cubic ZrRh₃(100)/tetragonal Hf₅Te₄(110) by r²SCAN+rVV10 → work per unit area to separate the interface into two free surfaces 2.75 J/m², minimum distance across the interface d_min 2.44 Å, contact potential across the interface 1.33 eV
hexagonal CrSb(10-10)/tetragonal Si₃Ge(210) [diamond structure (310)] by r²SCAN+rVV10 (remark: this method failed a lab check: work of separation) → work per unit area to separate the interface into two free surfaces 1.84 J/m²